Computed values

bare Ru(0001), tricarbonyl(trimethylenemethane)ruthenium adsorbed on a full inhibitor layer of 1,3-diisopropylimidazol-2-ylidene (bound by IiPr → C9H15N2* + ½ H2; 1.9 per nm²), less one molecule per cell,, 1.57 nm² cell
functional: r²SCAN+rVV10
d(C_ads–Ru_surf), shortest: 1.98 Å
Δz of the precursor's Ru from the undisturbed layer's top heavy atom, positive above it: -1.8 Å
Bader net charge of the adsorbate: -1.65 e